Relaxed structures from a DFT study of interstitial H in amorphous In-Ti oxide (In:Ti = 5:1)

They can include metastable forms and reference structures, such as a clean host or a free molecule. Learned potentials proposed many of the starting structures, and made any amorphous part.

A periodic cell (HIn50O95Ti10, charge +1), relaxed in r2SCAN:
156
Lattice="12.6424 0 0 0 12.6424 0 0 0 12.6424" pbc="T T T"
O 9.992 8.796 0.114
O 6.343 2.922 0.22
In 0.345 0.301 0.266
O 5.952 12.564 0.354
O 11.331 5.997 0.538
Ti 0.495 6.548 0.519
In 11.802 9.775 0.517
O 0.947 10.942 0.622
O 8.451 1.28 0.688
O 4.894 7.379 0.742
O 8.303 10.882 0.774
O 0.749 4.579 0.866
In 6.069 10.452 0.936
In 3.902 0.187 0.977
Ti 6.54 6.57 1.005
In 8.284 3.563 1.126
O 8.527 5.744 1.052
In 11.763 3.237 1.216
In 9.886 12.442 1.248
O 0.109 8.13 1.442
O 3.918 10.664 1.535
O 3.264 3.751 1.743
O 2.123 6.46 1.689
O 1.894 0.475 1.837
O 11.626 1.122 1.763
O 7.032 8.503 1.841
In 3.353 8.29 1.889
In 9.069 9.307 2.027
In 7.044 0.639 2.218
In 5.27 3.306 2.177
O 10.803 10.693 2.259
O 10.127 3.631 2.442
Ti 1.938 4.745 2.421
O 5.97 5.452 2.402
In 10.213 5.843 2.438
O 4.931 1.095 2.607
In 1.937 11.03 2.57
O 7.295 2.728 2.83
O 10.263 7.878 3.03
O 6.357 11.187 3.006
O 9.032 0.223 3.2
O 0.503 3.364 3.214
O 12.294 5.787 3.263
O 1.914 9.011 3.412
In 0.092 7.842 3.536
In 0.704 1.24 3.556
In 9.926 2.077 3.791
O 4.438 8.098 3.753
In 6.309 9.151 3.848
O 0.507 11.793 3.895
O 8.866 5.71 3.986
O 2.228 5.002 4.161
O 8.493 9.745 4.165
O 5.018 3.463 4.274
In 11.411 10.862 4.31
O 3.169 11.335 4.31
In 4.949 12.337 4.261
In 5.692 5.891 4.515
O 6.796 0.56 4.736
O 11.577 1.362 4.741
Ti 0.211 4.673 4.719
In 8.966 7.696 4.741
In 8.234 11.711 4.844
O 2.393 1.491 4.882
O 6.901 7.524 4.948
O 11.874 8.997 5.03
In 6.805 2.651 5.059
In 3.335 9.307 5.134
In 3.209 3.381 5.281
O 8.849 2.703 5.412
O 0.611 6.61 5.496
O 11.311 4.234 5.556
O 5.37 10.174 5.559
In 9.106 4.795 5.765
O 6.905 4.704 5.865
O 10.141 11.608 5.852
O 4.113 5.374 5.952
In 2.393 12.399 6.066
O 1.311 3.986 6.293
O 9.817 6.852 6.435
O 4.603 12.523 6.437
In 11.199 0.661 6.646
In 2.268 6.098 6.677
In 11.816 7.635 6.673
O 2.338 10.354 6.738
O 0.429 12.454 6.75
O 7.693 11.182 6.955
O 3.199 7.992 7.101
Ti 5.854 11.019 7.165
O 6.512 2.346 7.272
O 3.929 3.088 7.401
In 5.511 4.635 7.468
In 11.413 3.708 7.645
O 5.716 6.774 7.628
O 10.162 1.993 7.77
O 10.769 9.072 7.82
In 9.549 10.699 7.844
O 9.277 4.462 7.869
O 11.757 5.753 7.978
H 7.467 7.417 7.988
In 4.884 1.269 8.101
In 8.257 2.652 8.228
Ti 1.941 9.347 8.221
In 2.033 3.271 8.269
O 0.657 7.992 8.316
O 5.626 9.525 8.277
Ti 4.681 7.929 8.375
O 2.7 0.788 8.471
O 0.148 2.223 8.46
O 2.018 5.379 8.628
In 9.769 6.386 8.66
O 10.959 12.139 8.708
O 8.006 7.499 8.796
O 5.532 12.001 8.779
In 0.634 12.512 8.763
O 0.882 10.504 9.226
O 6.247 4.606 9.406
O 3.232 9.286 9.53
In 0.312 6.17 9.646
In 11.609 9.218 9.701
O 9.732 10.337 10.046
O 11.642 4.006 10.146
O 4.882 7.278 10.111
O 11.018 7.204 10.203
In 4.898 10.584 10.169
O 5.218 1.779 10.254
O 8.239 2.626 10.333
O 1.842 2.908 10.327
In 6.884 6.443 10.293
Ti 12.543 2.376 10.442
In 3.047 0.958 10.549
O 9.105 5.282 10.534
Ti 10.213 12.419 10.491
O 10.841 1.584 10.589
O 8.475 12.542 10.639
O 0.801 0.441 10.743
Ti 9.807 3.56 10.761
In 5.42 3.77 11.143
O 3.393 11.608 11.261
O 0.057 9.188 11.383
O 1.219 6.412 11.489
In 8.38 9.727 11.537
O 6.285 10.037 11.531
In 1.917 10.099 11.45
In 7.06 1.139 11.615
O 3.666 4.79 11.572
In 3.611 6.84 11.723
O 7.869 7.683 11.666
In 9.742 6.748 12.015
O 11.034 11.893 12.148
O 6.309 5.545 12.153
O 0.297 2.385 12.323
O 3.359 1.752 12.399
In 2.255 3.519 12.352
O 10.022 3.494 12.486
O 2.732 8.538 12.504

A periodic cell (HIn50O95Ti10, charge +1), relaxed in HSE06:
156
Lattice="12.6424 0 0 0 12.6424 0 0 0 12.6424" pbc="T T T"
O 9.998 8.797 0.11
O 6.347 2.957 0.221
In 0.32 0.301 0.273
O 5.942 12.608 0.357
Ti 0.461 6.492 0.544
In 11.806 9.759 0.509
O 11.295 5.964 0.558
O 0.932 10.952 0.64
O 8.432 1.272 0.691
O 4.864 7.339 0.83
O 8.286 10.861 0.761
O 0.742 4.539 0.886
In 6.042 10.503 0.907
In 3.898 0.242 1.022
In 8.277 3.557 1.131
O 8.488 5.737 1.061
Ti 6.524 6.557 1.069
In 11.735 3.217 1.185
In 9.866 12.429 1.229
O 0.08 8.095 1.424
O 3.889 10.757 1.495
O 11.584 1.124 1.729
O 2.07 6.429 1.728
O 1.865 0.504 1.848
O 3.273 3.743 1.755
O 7.028 8.465 1.827
In 3.298 8.24 1.921
In 9.05 9.288 2.008
In 7.04 0.643 2.218
In 5.274 3.304 2.213
O 10.779 10.672 2.239
O 10.126 3.622 2.433
Ti 1.935 4.699 2.44
O 5.965 5.435 2.444
In 10.183 5.829 2.449
O 4.942 1.105 2.64
In 1.941 11.059 2.569
O 7.286 2.722 2.827
O 10.197 7.855 3.025
O 6.342 11.178 2.963
O 9.023 0.213 3.183
O 0.527 3.372 3.248
O 12.261 5.784 3.305
O 1.886 9.035 3.392
In 0.108 7.819 3.521
In 0.731 1.248 3.589
O 4.404 8.208 3.741
In 9.932 2.054 3.759
In 6.3 9.143 3.822
O 0.48 11.799 3.858
O 8.858 5.677 4.011
O 2.244 4.996 4.158
O 8.456 9.724 4.153
O 5.047 3.453 4.316
In 11.422 10.822 4.268
O 3.162 11.38 4.315
In 4.977 12.304 4.267
In 5.748 5.812 4.56
O 6.816 0.53 4.734
O 11.582 1.375 4.711
Ti 0.229 4.688 4.74
In 8.937 7.668 4.739
In 8.253 11.686 4.827
O 2.401 1.511 4.917
O 6.873 7.501 4.909
O 11.873 8.965 4.995
In 6.822 2.615 5.087
In 3.334 9.366 5.124
In 3.227 3.39 5.311
O 8.862 2.699 5.372
O 0.625 6.601 5.511
O 5.402 10.226 5.533
O 11.356 4.231 5.585
In 9.146 4.768 5.774
O 10.164 11.591 5.808
O 6.931 4.669 5.927
O 4.131 5.363 5.967
In 2.446 12.434 6.115
O 1.357 4.014 6.313
O 9.827 6.844 6.419
O 4.638 12.536 6.452
In 11.221 0.639 6.593
In 2.288 6.109 6.684
In 11.811 7.63 6.663
O 2.362 10.369 6.726
O 0.468 12.518 6.748
O 7.715 11.172 6.949
O 3.193 8.001 7.104
Ti 5.88 11.034 7.156
O 6.554 2.306 7.295
O 3.95 3.091 7.446
In 5.518 4.636 7.503
O 5.67 6.779 7.649
O 10.209 1.985 7.703
In 11.442 3.706 7.663
O 10.763 9.075 7.805
In 9.568 10.707 7.826
O 9.308 4.436 7.869
O 11.756 5.75 8.002
H 7.447 7.322 7.954
In 4.912 1.271 8.136
In 8.318 2.608 8.202
Ti 1.929 9.361 8.201
O 5.595 9.539 8.239
In 2.055 3.319 8.301
O 0.659 7.993 8.291
Ti 4.658 7.947 8.375
O 2.732 0.758 8.483
O 0.186 2.258 8.475
O 2.023 5.412 8.641
In 9.778 6.363 8.671
O 10.94 12.146 8.688
O 7.993 7.416 8.751
O 5.579 12 8.772
In 0.633 12.521 8.756
O 0.821 10.502 9.102
O 6.199 4.65 9.448
O 3.204 9.308 9.509
In 0.324 6.222 9.637
In 11.607 9.237 9.678
O 9.729 10.355 10.039
O 4.877 7.338 10.125
In 4.897 10.589 10.139
O 11.632 3.974 10.157
O 11.024 7.233 10.191
O 5.227 1.794 10.28
O 8.266 2.63 10.293
O 1.852 2.901 10.337
In 6.862 6.478 10.301
Ti 12.54 2.359 10.434
O 9.144 5.276 10.544
Ti 10.206 12.414 10.482
In 3.032 0.947 10.553
O 10.854 1.57 10.564
O 0.792 0.44 10.73
O 8.489 12.569 10.652
Ti 9.812 3.558 10.761
In 5.409 3.795 11.168
O 3.38 11.589 11.199
O 0.069 9.3 11.346
O 1.131 6.423 11.525
In 8.383 9.741 11.529
In 1.954 10.093 11.513
O 6.277 10.061 11.519
In 7.059 1.161 11.614
O 3.647 4.798 11.595
O 7.928 7.709 11.581
In 3.685 6.838 11.766
In 9.75 6.755 12.008
O 11.013 11.906 12.139
O 6.272 5.617 12.169
O 0.288 2.373 12.309
O 3.33 1.737 12.398
In 2.245 3.506 12.354
O 9.995 3.466 12.481
O 2.761 8.517 12.524

A periodic cell (In50O95Ti10), relaxed in r2SCAN:
155
Lattice="12.6424 0 0 0 12.6424 0 0 0 12.6424" pbc="T T T"
O 9.983 8.784 0.143
O 6.36 2.939 0.221
In 0.347 0.314 0.267
O 5.958 12.572 0.337
O 11.321 5.991 0.534
Ti 0.485 6.544 0.502
In 11.788 9.8 0.464
O 0.944 10.944 0.611
O 8.463 1.283 0.659
O 4.893 7.381 0.701
O 8.306 10.899 0.799
O 0.75 4.598 0.872
Ti 6.563 6.59 0.915
In 6.054 10.456 0.935
In 3.91 0.192 0.989
O 8.532 5.727 1.056
In 11.763 3.247 1.248
In 8.285 3.551 1.16
In 9.893 12.454 1.253
O 0.089 8.143 1.381
O 3.917 10.66 1.491
O 2.112 6.488 1.678
O 1.892 0.478 1.835
O 11.642 1.111 1.811
O 3.26 3.785 1.771
In 3.344 8.316 1.821
O 7.021 8.539 1.816
In 9.074 9.317 2.051
In 7.055 0.619 2.176
In 5.276 3.311 2.158
O 10.831 10.695 2.248
O 5.985 5.436 2.345
Ti 1.927 4.78 2.432
In 10.207 5.826 2.434
O 10.124 3.595 2.482
In 1.93 11.038 2.537
O 4.954 1.09 2.617
O 7.281 2.687 2.845
O 10.262 7.864 3.039
O 6.345 11.206 3.006
O 8.992 0.232 3.187
O 0.496 3.383 3.216
O 12.301 5.793 3.25
O 1.883 9.016 3.35
In 0.065 7.848 3.485
In 0.667 1.265 3.568
O 4.411 8.111 3.68
In 6.278 9.145 3.82
In 9.971 2.031 3.859
O 8.859 5.681 3.981
O 0.589 11.806 3.979
O 8.443 9.704 4.144
O 2.227 5.019 4.172
O 3.211 11.296 4.227
O 5.023 3.448 4.267
In 11.458 10.86 4.292
In 4.96 12.354 4.276
In 5.704 5.83 4.458
Ti 0.213 4.691 4.741
In 8.919 7.664 4.721
O 2.404 1.493 4.828
O 6.797 0.489 4.913
O 11.607 1.36 4.858
O 6.856 7.495 4.894
In 8.262 11.667 4.873
O 11.923 8.991 5.011
In 6.809 2.609 5.064
In 3.309 9.268 5.074
In 3.209 3.377 5.281
O 8.845 2.69 5.436
O 11.299 4.248 5.543
O 0.596 6.595 5.509
O 5.315 10.123 5.556
O 10.153 11.595 5.694
O 6.909 4.677 5.841
In 9.092 4.784 5.775
O 4.127 5.377 5.927
In 2.283 12.325 5.892
O 1.31 3.977 6.295
O 9.783 6.852 6.423
O 4.499 12.501 6.423
O 2.266 10.305 6.63
In 11.122 0.437 6.748
In 2.283 6.096 6.663
In 11.785 7.645 6.658
O 0.458 12.505 6.811
O 7.657 10.943 6.946
O 3.22 7.986 7.075
Ti 5.809 11 7.126
O 6.51 2.345 7.293
O 3.937 3.123 7.392
In 5.537 4.641 7.455
In 11.415 3.658 7.604
O 5.73 6.757 7.651
O 10.18 1.917 7.787
O 10.687 9.102 7.754
O 9.296 4.425 7.876
O 11.734 5.732 7.971
In 4.853 1.267 8.073
In 8.281 2.595 8.231
Ti 1.959 9.351 8.167
In 8.723 9.606 8.178
In 2.054 3.295 8.309
Ti 4.715 7.94 8.348
O 0.62 8.053 8.284
O 5.708 9.527 8.288
O 0.161 2.289 8.523
O 2.72 0.924 8.557
O 2.001 5.417 8.624
In 9.76 6.382 8.667
O 5.51 12.003 8.742
In 0.704 12.584 8.819
O 8.181 7.734 8.921
O 11.19 12.108 8.905
O 1.024 10.559 9.208
O 6.286 4.662 9.39
O 3.287 9.292 9.454
In 0.277 6.224 9.631
In 11.581 9.372 9.584
O 9.588 10.267 10.042
O 4.909 7.317 10.098
O 11.651 4.061 10.221
In 6.924 6.539 10.206
O 11.044 7.275 10.187
In 4.899 10.598 10.157
O 5.252 1.806 10.251
O 8.239 2.68 10.338
O 1.838 2.979 10.381
Ti 12.546 2.446 10.485
O 9.109 5.319 10.526
Ti 10.235 12.457 10.452
O 8.472 12.614 10.517
In 3.093 1.014 10.607
O 10.842 1.643 10.627
O 0.88 0.483 10.812
Ti 9.814 3.579 10.786
In 5.473 3.808 11.123
O 0.002 9.324 11.287
O 3.416 11.633 11.257
In 1.901 10.15 11.391
O 1.209 6.446 11.477
O 6.28 10.047 11.526
In 7.081 1.146 11.579
O 3.696 4.808 11.571
In 8.358 9.69 11.617
In 3.616 6.859 11.678
O 7.803 7.649 11.796
In 9.752 6.761 11.996
O 6.33 5.567 12.086
O 11.02 11.909 12.143
O 0.3 2.404 12.374
In 2.28 3.553 12.382
O 2.739 8.578 12.427
O 3.419 1.804 12.451
O 10.016 3.522 12.514

A periodic cell (In50O95Ti10), relaxed in HSE06:
155
Lattice="12.6424 0 0 0 12.6424 0 0 0 12.6424" pbc="T T T"
O 9.981 8.789 0.136
O 6.36 2.965 0.225
In 0.332 0.318 0.271
O 5.946 12.604 0.34
Ti 0.46 6.51 0.515
In 11.786 9.785 0.466
O 11.294 5.98 0.55
O 0.928 10.953 0.614
O 8.447 1.276 0.66
O 4.877 7.363 0.758
O 8.29 10.887 0.785
O 0.748 4.577 0.88
In 6.03 10.491 0.913
In 3.908 0.238 1.036
Ti 6.553 6.578 0.953
O 8.498 5.715 1.067
In 11.753 3.23 1.238
In 8.283 3.542 1.164
In 9.877 12.446 1.239
O 0.069 8.12 1.374
O 3.893 10.732 1.466
O 2.072 6.471 1.708
O 1.871 0.497 1.841
O 11.615 1.111 1.787
O 3.27 3.784 1.77
In 3.304 8.292 1.832
O 7.011 8.53 1.799
In 9.051 9.306 2.035
In 7.05 0.622 2.172
In 5.284 3.315 2.185
O 10.802 10.679 2.229
Ti 1.927 4.748 2.437
O 5.977 5.432 2.372
In 10.183 5.817 2.439
O 10.127 3.588 2.476
In 1.927 11.063 2.534
O 4.965 1.094 2.649
O 7.274 2.681 2.841
O 10.196 7.847 3.026
O 6.335 11.204 2.969
O 8.982 0.228 3.173
O 0.51 3.389 3.225
O 12.273 5.792 3.286
O 1.866 9.04 3.333
In 0.091 7.827 3.473
In 0.683 1.267 3.589
O 4.383 8.218 3.663
In 9.977 2.011 3.832
In 6.274 9.143 3.796
O 0.546 11.807 3.927
O 8.858 5.655 4
O 8.418 9.694 4.139
O 2.232 5.008 4.159
O 3.189 11.349 4.239
O 5.049 3.432 4.297
In 11.46 10.82 4.253
In 4.987 12.316 4.283
In 5.752 5.769 4.492
In 8.898 7.642 4.715
O 11.613 1.378 4.836
Ti 0.228 4.703 4.753
O 6.817 0.457 4.923
O 2.394 1.515 4.863
O 6.837 7.478 4.852
In 8.282 11.649 4.869
O 11.914 8.957 4.975
In 6.825 2.576 5.085
In 3.306 9.331 5.061
In 3.226 3.383 5.301
O 8.857 2.689 5.397
O 0.609 6.582 5.524
O 5.338 10.182 5.524
O 11.342 4.246 5.57
O 10.181 11.604 5.648
In 9.123 4.762 5.779
O 6.929 4.648 5.884
O 4.141 5.363 5.926
In 2.344 12.37 5.955
O 1.355 3.999 6.303
O 9.791 6.848 6.407
O 4.524 12.519 6.435
In 11.782 7.638 6.649
O 2.292 10.323 6.633
In 11.158 0.433 6.703
In 2.302 6.097 6.666
O 0.492 12.54 6.821
O 7.668 10.905 6.955
O 3.211 7.989 7.072
Ti 5.832 11.002 7.124
O 6.548 2.312 7.313
O 3.958 3.127 7.427
In 5.546 4.637 7.478
In 11.431 3.658 7.62
O 10.21 1.903 7.737
O 5.678 6.75 7.658
O 10.692 9.097 7.749
O 9.318 4.404 7.871
O 11.729 5.732 7.991
In 4.876 1.269 8.104
In 8.327 2.562 8.224
Ti 1.959 9.355 8.156
O 5.673 9.525 8.244
In 8.73 9.57 8.179
In 2.07 3.323 8.326
Ti 4.691 7.942 8.346
O 0.621 8.062 8.265
O 0.183 2.321 8.531
O 2.741 0.913 8.568
O 1.997 5.436 8.626
In 9.767 6.362 8.675
O 5.541 11.994 8.733
In 0.698 12.572 8.829
O 8.175 7.692 8.877
O 11.197 12.103 8.922
O 1.029 10.553 9.176
O 6.258 4.693 9.421
O 3.281 9.279 9.428
In 0.286 6.265 9.62
In 11.567 9.382 9.579
O 9.561 10.248 10.03
O 4.92 7.353 10.104
In 4.892 10.592 10.131
O 11.645 4.036 10.234
In 6.918 6.557 10.21
O 11.042 7.292 10.177
O 5.261 1.815 10.275
O 8.266 2.684 10.314
O 1.84 2.98 10.386
Ti 12.553 2.441 10.48
O 9.14 5.313 10.535
Ti 10.243 12.476 10.454
O 8.494 12.633 10.531
In 3.08 0.997 10.61
O 10.85 1.647 10.613
O 0.866 0.498 10.806
Ti 9.823 3.575 10.796
In 5.469 3.825 11.141
O 3.391 11.605 11.186
O 12.633 9.388 11.273
In 1.904 10.138 11.416
O 1.135 6.455 11.501
O 6.267 10.067 11.517
In 7.084 1.156 11.579
O 3.685 4.817 11.582
In 8.35 9.695 11.617
In 3.685 6.863 11.705
O 7.83 7.657 11.76
In 9.759 6.77 11.989
O 6.298 5.612 12.106
O 11.003 11.927 12.137
O 3.386 1.785 12.447
O 0.291 2.401 12.365
In 2.278 3.547 12.378
O 2.755 8.562 12.429
O 10 3.505 12.516

A periodic cell (HIn50O95Ti10, charge +1), relaxed in r2SCAN:
156
Lattice="12.6424 0 0 0 12.6424 0 0 0 12.6424" pbc="T T T"
O 10.056 8.888 0.024
O 6.303 2.999 0.244
In 0.391 0.281 0.264
O 5.958 12.507 0.285
In 11.874 9.837 0.414
O 11.222 6.043 0.535
Ti 0.468 6.509 0.533
Ti 6.966 6.884 0.594
O 1.057 10.896 0.61
O 8.395 1.286 0.746
In 3.884 0.017 0.847
O 8.367 10.942 0.757
O 0.704 4.581 0.875
In 6.097 10.45 0.925
O 5.076 7.059 1.032
In 8.193 3.466 1.221
O 8.226 5.686 1.187
In 11.725 3.224 1.264
O 0.146 8.166 1.349
In 9.894 12.492 1.259
O 3.927 10.504 1.467
O 2.115 6.449 1.732
O 7.153 8.53 1.715
O 11.646 1.104 1.837
O 3.16 3.681 1.778
O 1.879 0.418 1.862
In 3.443 8.206 1.875
In 9.159 9.384 1.994
H 5.133 5.822 2.208
O 10.898 10.732 2.203
In 7.001 0.534 2.302
In 5.121 3.133 2.282
O 4.867 0.992 2.429
Ti 1.879 4.741 2.448
In 10.17 5.828 2.394
O 10.067 3.609 2.491
In 1.997 10.987 2.56
O 7.143 2.687 2.885
O 5.401 5.175 2.902
O 10.29 7.872 2.918
O 6.431 11.126 2.906
O 9.039 0.244 3.212
O 0.426 3.355 3.218
O 12.302 5.792 3.22
In 0.121 7.849 3.447
O 1.986 8.97 3.369
In 0.626 1.232 3.518
O 4.532 8.045 3.769
In 6.348 9.261 3.844
In 10.008 2.038 3.878
O 8.859 5.77 3.957
O 0.576 11.732 4.005
O 8.586 9.778 4.089
O 2.184 4.921 4.194
O 3.298 11.343 4.227
In 11.362 10.873 4.281
In 4.551 0.411 4.427
O 4.82 2.655 4.484
O 6.713 0.485 4.684
Ti 0.172 4.692 4.728
In 5.613 6.184 4.748
In 9.055 7.754 4.675
O 2.395 1.36 4.824
O 11.617 1.332 4.881
O 11.875 8.98 4.929
In 8.208 11.707 4.871
O 7.001 7.673 4.955
In 6.829 2.592 5.099
In 3.399 9.301 5.075
O 8.854 2.729 5.411
In 3.101 3.337 5.376
O 11.252 4.254 5.507
O 0.606 6.59 5.476
In 9.029 4.825 5.722
O 5.333 10.025 5.653
O 10.104 11.618 5.721
In 1.959 12.13 5.731
O 6.805 4.676 5.751
O 4.05 5.311 5.946
O 1.234 3.944 6.333
O 9.85 6.874 6.374
O 4.6 12.511 6.488
In 11.831 7.686 6.619
O 2.24 10.24 6.569
In 2.235 6.117 6.715
In 11.009 0.471 6.803
O 0.342 12.563 6.842
O 7.647 11.005 6.919
O 3.274 7.973 7.076
Ti 5.786 11.048 7.103
O 6.506 2.342 7.302
In 5.491 4.57 7.429
O 3.895 3.099 7.461
O 5.772 6.725 7.503
In 11.375 3.65 7.557
O 10.723 9.142 7.693
O 10.078 1.98 7.826
O 9.238 4.509 7.817
O 11.766 5.686 7.963
In 4.848 1.254 8.123
In 8.753 9.658 8.096
O 0.707 7.961 8.192
Ti 1.965 9.329 8.155
In 8.193 2.754 8.34
Ti 4.797 7.935 8.268
O 5.72 9.542 8.319
In 2.011 3.277 8.35
O 2.691 0.929 8.595
O 0.097 2.309 8.563
O 2.03 5.39 8.649
In 9.823 6.429 8.564
O 5.512 11.996 8.802
In 0.689 12.61 8.825
O 8.241 7.772 8.871
O 0.863 10.534 8.937
O 11.153 12.184 8.94
O 6.391 4.575 9.292
O 3.226 9.361 9.521
In 11.627 9.518 9.517
In 0.321 6.227 9.601
In 7.031 6.495 10.018
O 5.006 7.326 9.99
O 11.123 7.388 10.043
O 9.608 10.291 9.963
In 4.943 10.57 10.171
O 5.258 1.812 10.277
O 11.645 4.107 10.324
O 8.218 2.738 10.438
O 1.78 3 10.415
Ti 12.528 2.489 10.517
O 9.153 5.417 10.493
Ti 10.241 12.548 10.498
In 3.072 0.976 10.611
O 10.774 1.721 10.687
O 8.468 12.575 10.655
O 0.861 0.482 10.812
Ti 9.81 3.63 10.856
In 5.533 3.813 11.091
O 0.109 9.412 11.216
O 3.452 11.595 11.343
O 1.028 6.496 11.514
O 6.296 9.905 11.547
In 2.082 9.95 11.505
In 7.049 1.152 11.638
O 3.706 4.729 11.552
In 8.404 9.855 11.564
O 6.245 5.753 11.846
In 4.088 6.719 11.779
In 9.991 6.944 11.774
O 7.932 7.681 11.777
O 11.06 11.95 12.152
O 0.269 2.373 12.406
In 2.273 3.511 12.405
O 3.042 8.38 12.431
O 3.334 1.716 12.46
O 9.939 3.603 12.585

A periodic cell (HIn50O95Ti10, charge +1), relaxed in HSE06:
156
Lattice="12.6424 0 0 0 12.6424 0 0 0 12.6424" pbc="T T T"
O 10.065 8.888 0.012
O 6.319 3.008 0.223
In 0.379 0.279 0.261
O 5.959 12.532 0.298
In 11.877 9.822 0.408
O 11.198 6.042 0.547
Ti 0.438 6.492 0.55
Ti 6.969 6.888 0.604
O 1.041 10.893 0.621
O 8.372 10.93 0.735
O 8.383 1.281 0.758
In 3.894 0.035 0.869
O 0.701 4.576 0.88
In 6.095 10.474 0.903
O 5.084 7.035 1.059
In 8.182 3.461 1.224
O 8.18 5.684 1.218
In 9.88 12.487 1.249
In 11.713 3.212 1.25
O 0.121 8.149 1.358
O 3.918 10.543 1.447
O 7.141 8.54 1.685
O 11.638 1.102 1.823
O 3.156 3.684 1.78
O 2.075 6.442 1.775
O 1.86 0.413 1.862
In 3.442 8.166 1.892
In 9.141 9.379 1.981
H 5.135 5.813 2.237
O 10.879 10.72 2.184
In 6.992 0.539 2.311
In 5.106 3.135 2.322
In 10.159 5.823 2.401
O 4.861 1.001 2.455
O 10.067 3.598 2.48
Ti 1.868 4.718 2.453
In 2.006 10.992 2.548
O 7.119 2.693 2.88
O 5.354 5.168 2.945
O 10.219 7.86 2.908
O 6.439 11.115 2.877
O 9.036 0.243 3.2
O 0.425 3.361 3.212
O 12.287 5.794 3.252
In 0.183 7.824 3.449
O 2.003 8.981 3.356
In 0.625 1.238 3.501
O 4.525 8.072 3.773
In 6.346 9.261 3.828
In 10.008 2.026 3.86
O 8.883 5.739 3.98
O 0.557 11.718 3.987
O 8.569 9.767 4.087
O 2.176 4.886 4.19
In 11.356 10.825 4.239
O 3.289 11.362 4.229
In 4.551 0.413 4.453
O 4.817 2.643 4.519
O 6.729 0.479 4.662
Ti 0.183 4.7 4.737
In 9.032 7.728 4.666
O 2.386 1.348 4.828
O 11.622 1.334 4.848
In 5.606 6.166 4.777
O 6.986 7.651 4.903
O 11.895 8.95 4.895
In 8.216 11.694 4.858
In 6.829 2.581 5.109
In 3.425 9.336 5.07
O 8.851 2.724 5.382
In 3.095 3.321 5.405
O 11.286 4.247 5.522
O 0.616 6.574 5.494
O 5.357 10.047 5.637
In 9.045 4.802 5.732
O 10.125 11.62 5.668
In 1.899 12.108 5.689
O 6.805 4.662 5.77
O 4.044 5.299 5.963
O 1.256 3.952 6.352
O 9.855 6.881 6.369
O 4.689 12.526 6.499
In 11.826 7.692 6.609
O 2.261 10.247 6.557
In 2.24 6.115 6.732
In 11.033 0.453 6.757
O 7.659 10.976 6.919
O 0.367 12.631 6.859
O 3.263 7.974 7.094
Ti 5.806 11.047 7.101
O 6.536 2.338 7.326
In 5.503 4.561 7.443
O 3.909 3.092 7.488
O 5.742 6.73 7.491
In 11.415 3.653 7.558
O 10.724 9.151 7.684
O 10.133 1.969 7.766
O 9.259 4.485 7.809
O 11.759 5.686 7.984
Ti 1.955 9.338 8.143
In 8.757 9.631 8.096
In 4.873 1.249 8.151
O 0.711 7.966 8.169
In 8.262 2.696 8.303
Ti 4.785 7.925 8.265
O 5.671 9.541 8.294
In 2.036 3.296 8.382
O 2.716 0.922 8.627
O 0.124 2.347 8.586
In 9.823 6.412 8.562
O 2.017 5.404 8.663
O 8.235 7.742 8.848
O 5.537 11.984 8.803
In 0.694 12.613 8.838
O 0.823 10.535 8.852
O 11.159 12.188 8.962
O 6.332 4.625 9.32
O 3.181 9.381 9.527
In 11.613 9.548 9.508
In 0.321 6.268 9.594
In 7.027 6.508 10.028
O 5.004 7.353 9.991
O 11.119 7.415 10.026
O 9.575 10.271 9.953
In 4.929 10.566 10.152
O 5.271 1.815 10.297
O 8.252 2.759 10.385
O 1.785 3.009 10.435
O 11.648 4.1 10.352
Ti 12.538 2.503 10.523
O 9.18 5.426 10.492
Ti 10.254 12.584 10.503
In 3.069 0.958 10.628
O 8.496 12.63 10.649
O 10.787 1.742 10.675
O 0.857 0.493 10.814
Ti 9.815 3.64 10.858
In 5.526 3.822 11.097
O 0.118 9.485 11.194
O 3.451 11.58 11.332
O 0.944 6.522 11.535
In 2.1 9.937 11.547
O 6.295 9.935 11.531
In 7.055 1.165 11.642
O 3.711 4.739 11.582
In 8.401 9.834 11.563
O 6.241 5.783 11.849
In 4.13 6.721 11.79
In 10.011 6.955 11.757
O 7.947 7.672 11.784
O 11.051 11.979 12.152
O 0.266 2.372 12.407
In 2.281 3.506 12.412
O 3.316 1.701 12.466
O 3.049 8.354 12.456
O 9.911 3.598 12.579
